DFT results

crystal	space group	theory	result
orthorhombic Ba5B3O9Cl	C222_1, orthorhombic	r2SCAN	elastic constant C11 130 GPa; elastic constant C12 44.5 GPa; elastic constant C13 52.1 GPa; elastic constant C22 94.3 GPa; elastic constant C23 50.7 GPa; elastic constant C33 95.3 GPa
tetragonal RhMnZr2	P4/mmm, tetragonal	r2SCAN	elastic constant C11 160 GPa; elastic constant C12 106 GPa; elastic constant C13 89.8 GPa; elastic constant C33 154 GPa; elastic constant C44 54.0 GPa; elastic constant C66 55.1 GPa
CaFeSi2O6	C2/c	r2SCAN+U	elastic constant C11 213 GPa; elastic constant C12 87.8 GPa; elastic constant C13 66.0 GPa; elastic constant C22 175 GPa; elastic constant C23 67.2 GPa; elastic constant C33 264 GPa
monoclinic TmO2H2Cl	P2_1/m, monoclinic	r2SCAN+rVV10	elastic constant C11 126 GPa; elastic constant C12 51.7 GPa; elastic constant C13 21.4 GPa; elastic constant C22 172 GPa; elastic constant C23 42.9 GPa; elastic constant C33 101 GPa
triclinic Y3SbO7	P-1, triclinic	r2SCAN	elastic constant C44 82.7 GPa; elastic constant C55 94.5 GPa; elastic constant C66 88.5 GPa; elastic constant C14 4.4 GPa; elastic constant C15 -2.1 GPa; elastic constant C16 -0.2 GPa
monoclinic V4TiFeO12	C2, monoclinic	r2SCAN+U	elastic constant C44 42.8 GPa; elastic constant C55 32.5 GPa; elastic constant C66 47.7 GPa; elastic constant C15 -2.6 GPa; elastic constant C25 -20.1 GPa; elastic constant C35 -16.4 GPa
tetragonal Ga2AuPdSr	P4/nmm, tetragonal	r2SCAN	elastic constant C11 120 GPa; elastic constant C12 45.8 GPa; elastic constant C13 78.5 GPa; elastic constant C33 104 GPa; elastic constant C44 27.8 GPa; elastic constant C66 9.4 GPa
monoclinic diyttrium triselenide	C2/m, monoclinic	r2SCAN+rVV10	elastic constant C11 93.2 GPa; elastic constant C12 22.6 GPa; elastic constant C13 27.5 GPa; elastic constant C22 95.7 GPa; elastic constant C23 28.2 GPa; elastic constant C33 74.0 GPa
triclinic C9H14CuF3O3S	P-1, triclinic	r2SCAN+rVV10	elastic constant C45 1.0 GPa; elastic constant C46 1.0 GPa; elastic constant C56 0.5 GPa
Y2Co2In	Immm	r2SCAN	elastic constant C11 116 GPa; elastic constant C12 49.7 GPa; elastic constant C13 69.0 GPa; elastic constant C22 121 GPa; elastic constant C23 34.9 GPa; elastic constant C33 103 GPa
rhombohedral Fe8TiY3	R3m, rhombohedral	r2SCAN	elastic constant C11 191 GPa; elastic constant C12 73.1 GPa; elastic constant C13 69.4 GPa; elastic constant C33 199 GPa; elastic constant C44 52.5 GPa; elastic constant C14 -7.2 GPa
triclinic C12H12BiBr3N2	P-1, triclinic	r2SCAN+rVV10	elastic constant C11 47.8 GPa; elastic constant C12 29.8 GPa; elastic constant C13 2.3 GPa; elastic constant C22 41.2 GPa; elastic constant C23 6.6 GPa; elastic constant C33 15.0 GPa
tetragonal CuZrGeSb	P4/nmm, tetragonal	r2SCAN	elastic constant C11 192 GPa; elastic constant C12 74.1 GPa; elastic constant C13 77.8 GPa; elastic constant C33 128 GPa; elastic constant C44 51.7 GPa; elastic constant C66 81.4 GPa
monoclinic Bi2In2PtSe2	C2/m, monoclinic	r2SCAN+rVV10	elastic constant C44 20.8 GPa; elastic constant C55 29.7 GPa; elastic constant C66 14.7 GPa; elastic constant C15 18.4 GPa; elastic constant C25 -2.5 GPa; elastic constant C35 15.8 GPa
monoclinic Zn2Cu2Ni5	C2/m, monoclinic	r2SCAN	elastic constant C11 232 GPa; elastic constant C12 150 GPa; elastic constant C13 162 GPa; elastic constant C22 226 GPa; elastic constant C23 159 GPa; elastic constant C33 225 GPa
monoclinic EuBa2Cl7	P2_1/c, monoclinic	r2SCAN+rVV10	elastic constant C46 1.4 GPa
LaTaO4	P21/c	r2SCAN	elastic constant C46 -42.5 GPa
orthorhombic tricobalt carbide	Pnma, orthorhombic	r2SCAN	elastic constant C11 431 GPa; elastic constant C12 177 GPa; elastic constant C13 191 GPa; elastic constant C22 369 GPa; elastic constant C23 160 GPa; elastic constant C33 390 GPa
tetragonal Sn2MnO6	P4_2/mnm, tetragonal	r2SCAN+U	elastic constant C11 273 GPa; elastic constant C12 188 GPa; elastic constant C13 147 GPa; elastic constant C33 459 GPa; elastic constant C44 111 GPa; elastic constant C66 211 GPa
tetragonal Ga4Rh3MgLa2	P-4m2, tetragonal	r2SCAN	elastic constant C11 105 GPa; elastic constant C12 98.1 GPa; elastic constant C13 93.3 GPa; elastic constant C33 138 GPa; elastic constant C44 39.8 GPa; elastic constant C66 10.7 GPa
rhombohedral AuPt2Ba	R-3m, rhombohedral	r2SCAN	elastic constant C11 214 GPa; elastic constant C12 79.6 GPa; elastic constant C13 14.5 GPa; elastic constant C33 114 GPa; elastic constant C44 4.8 GPa; elastic constant C14 1.7 GPa
orthorhombic RhCeSb	Pnma, orthorhombic	r2SCAN	elastic constant C44 40.9 GPa; elastic constant C55 41.8 GPa; elastic constant C66 42.4 GPa
orthorhombic GaSr2Si	Amm2, orthorhombic	r2SCAN	elastic constant C11 94.0 GPa; elastic constant C12 20.1 GPa; elastic constant C13 18.6 GPa; elastic constant C22 76.5 GPa; elastic constant C23 22.9 GPa; elastic constant C33 65.5 GPa
orthorhombic Hf3CAs	Cmcm, orthorhombic	r2SCAN	elastic constant C44 80.5 GPa; elastic constant C55 129 GPa; elastic constant C66 146 GPa